DFT results

derived from the RPA on formation and cohesion (on r2SCAN's orbitals) predicts that ZrZn [No. 221] has a formation energy of a compound per Zn atom by the RPA of -0.61 eV.